Computed values

Task: estimate the r²SCAN result for PdNi<sub>8</sub>S<sub>8</sub> (Fm-3m).
Answer: average net Bader charge per Ni atom 0.52 e, average net Bader charge per Pd atom 0.41 e and average net Bader charge per S atom -0.57 e

Q: What does r²SCAN give for Chevrel-phase CeMo6Se8 (R-3)?
A: The average net Bader charge per Ce atom is 1.85 e, the average net Bader charge per Mo atom is 0.82 e and the average net Bader charge per Se atom is -0.85 e.

Q: What does r²SCAN give for yttrium trihydride (P6<sub>3</sub>cm)?
A: The average net Bader charge per Y atom is 1.97 e and the average net Bader charge per H atom is -0.66 e.

Q: What does r²SCAN give for SnMgLaCa (F-43m)?
A: The average net Bader charge per Ca atom is 1.27 e, the average net Bader charge per La atom is 0.99 e, the average net Bader charge per Mg atom is -0.22 e and the average net Bader charge per Sn atom is -2.04 e.

Task: estimate the r2SCAN+rVV10 result for HfPdTe<sub>2</sub> (P2<sub>1</sub>/c).
Answer: average net Bader charge per Pd atom -0.63 e, average net Bader charge per Hf atom 1.77 e and average net Bader charge per Te atom -0.57 e

Task: estimate the r²SCAN result for Co<sub>6</sub>Ti<sub>5</sub>Mg (Immm).
Answer: average net Bader charge per Mg atom 1.56 e, average net Bader charge per Ti atom 1.32 e and average net Bader charge per Co atom -1.36 e

Q: What does r2SCAN+rVV10 give for C12H16ClN3O2S (P-1)?
A: The average net Bader charge per C atom is 0.32 e, the average net Bader charge per H atom is 0.16 e, the average net Bader charge per O atom is -1.25 e, the average net Bader charge per N atom is -1.32 e, the average net Bader charge per S atom is 0.33 e and the average net Bader charge per Cl atom is -0.24 e.

Q: What does r²SCAN give for Pa<sub>4</sub>Li<sub>3</sub>NaO<sub>12</sub> (Im-3)?
A: The average net Bader charge per Na atom is 0.90 e, the average net Bader charge per Li atom is 0.92 e, the average net Bader charge per Pa atom is 2.97 e and the average net Bader charge per O atom is -1.29 e.

Q: What does r²SCAN give for Ga<sub>2</sub>Pt<sub>8</sub>Ni (C2/m)?
A: The average net Bader charge per Ni atom is 0.51 e, the average net Bader charge per Pt atom is -0.31 e and the average net Bader charge per Ga atom is 0.98 e.

Q: What does r²SCAN give for IrSnCa<sub>2</sub>O<sub>6</sub> (P2<sub>1</sub>/c)?
A: The average net Bader charge per Ca atom is 1.60 e, the average net Bader charge per Sn atom is 2.53 e, the average net Bader charge per Ir atom is 1.77 e and the average net Bader charge per O atom is -1.25 e.

Q: What does r²SCAN give for PaSr<sub>3</sub>O<sub>6</sub> (R-3)?
A: The average net Bader charge per Sr atom is 1.61 e, the average net Bader charge per Pa atom is 2.90 e and the average net Bader charge per O atom is -1.29 e.

Q: What does r2SCAN+rVV10 give for PtGa2I6Cl2 (C2/m)?
A: The average net Bader charge per Pt atom is -0.02 e, the average net Bader charge per Ga atom is 1.20 e, the average net Bader charge per I atom is -0.20 e and the average net Bader charge per Cl atom is -0.59 e.